Simulation summary

Within r2SCAN meta-GGA, Ga2Al2P3As [P3m1, No. 156] is found to have a density of 3.578 g/cm³, a mean distance to the nearest neighbour of 2.379 Å, a lattice constant a of 3.888 Å, a lattice constant c of 12.81 Å and a mean distance from the Al site to its 4 nearest neighbours of 2.389 Å.

Within r2SCAN meta-GGA, SnCuAg2Te4 [Aem2, No. 39] is found to have a density of 6.110 g/cm³, a mean distance to the nearest neighbour of 2.663 Å, a lattice constant a of 8.921 Å, a lattice constant b of 8.842 Å and a lattice constant c of 12.52 Å.

Mn4V2GeSi [I4mm, No. 107] was studied in r2SCAN meta-GGA (remark: doubtful), where its density equals 7.585 g/cm³, its mean distance to the nearest neighbour equals 2.447 Å, its lattice constant a equals 5.726 Å and its lattice constant c equals 11.28 Å.

Within r2SCAN meta-GGA, Ni4VMg3 [R-3m, No. 166] is found to have a density of 5.661 g/cm³, a mean distance to the nearest neighbour of 2.471 Å, a lattice constant a of 4.210 Å, a lattice constant c of 20.56 Å and a mean distance from the Ni site to its 14 nearest neighbours of 2.751 Å.

Cu4Pd2Co [R3m, No. 160] was studied in DFT (PBEsol), where its density equals 10.13 g/cm³, its mean distance to the nearest neighbour equals 2.545 Å, its lattice constant a equals 2.614 Å, its lattice constant c equals 43.72 Å and its mean distance from the Cu site to its 12 nearest neighbours equals 2.584 Å.

Os2Co3Ge [P-3m1] was studied in DFT (PBEsol), where its density equals 14.47 g/cm³, its mean distance to the nearest neighbour equals 2.428 Å, its lattice constant a equals 4.074 Å, its lattice constant c equals 5.030 Å and its mean distance from the Os site to its 14 nearest neighbours equals 2.675 Å.

Within HSE06 hybrid DFT, CdBAsO5 [P3121] is found to have a density of 5.127 g/cm³, a mean distance to the nearest neighbour of 1.638 Å, a lattice constant a of 6.696 Å, a lattice constant c of 6.959 Å and a mean distance from the Cd site to its 10 nearest neighbours of 2.613 Å.

Within r2SCAN meta-GGA, CdMgSe2 [P3m1, No. 156] is found to have a density of 4.440 g/cm³, a mean distance to the nearest neighbour of 2.596 Å, a lattice constant a of 4.279 Å, a lattice constant c of 6.950 Å and a shortest distance from Cd to another atom of 2.645 Å.

Within r2SCAN meta-GGA, NiV2HfSi4 [Pm, No. 6] is found to have a density of 6.844 g/cm³, a mean distance to the nearest neighbour of 2.397 Å, a lattice constant a of 5.011 Å, a lattice constant b of 3.589 Å, a lattice constant c of 6.130 Å and a β of the conventional cell of 96.68 °.

Within r2SCAN meta-GGA, Al5Ga3N7As [P3m1, No. 156] is found to have a density of 4.282 g/cm³, a mean distance to the nearest neighbour of 1.940 Å, a lattice constant a of 3.103 Å, a lattice constant c of 24.04 Å and a mean distance from the As site to its 4 nearest neighbours of 2.960 Å.

MgSnCd3Se5 [R3m, No. 160] was studied in r2SCAN meta-GGA, where its density equals 6.217 g/cm³, its mean distance to the nearest neighbour equals 2.839 Å, its lattice constant a equals 4.041 Å, its lattice constant c equals 49.57 Å and its mean distance from the Mg site to its 6 nearest neighbours equals 2.785 Å.

Within r2SCAN+rVV10, NbMoSe4 [Cmm2] is found to have a density of 6.481 g/cm³, a mean distance to the nearest neighbour of 2.551 Å, a lattice constant a of 3.405 Å, a lattice constant b of 12.94 Å, a lattice constant c of 5.869 Å and a mean distance from the Nb site to its 6 nearest neighbours of 2.582 Å.

KCNTe [Pbcm, No. 57] was studied in DFT (PBEsol), where its density equals 3.216 g/cm³, its mean distance to the nearest neighbour equals 1.825 Å, its lattice constant a equals 7.317 Å and its lattice constant c equals 7.934 Å.

Nb4PbSrO12 [P2/m, No. 10] was studied in r2SCAN meta-GGA, where its density equals 5.875 g/cm³, its mean distance to the nearest neighbour equals 1.973 Å, its lattice constant a equals 5.863 Å, its lattice constant b equals 3.854 Å, its lattice constant c equals 10.74 Å and its β of the conventional cell equals 90.14 °.

As2SeTe2 [R-3m] was studied in r2SCAN+rVV10, where its density equals 6.035 g/cm³, its mean distance to the nearest neighbour equals 2.803 Å, its lattice constant a equals 3.954 Å, its lattice constant c equals 29.50 Å and its mean distance from the As site to its 6 nearest neighbours equals 2.813 Å.

Within HSE06 hybrid DFT, Mn2Ag2NiO6 [R-3, No. 148] (remark: not the ground state) is found to have a density of 6.297 g/cm³, a mean distance to the nearest neighbour of 2.029 Å, a lattice constant a of 5.006 Å, a lattice constant c of 17.51 Å and a mean distance from the Ni site to its 6 nearest neighbours of 2.054 Å.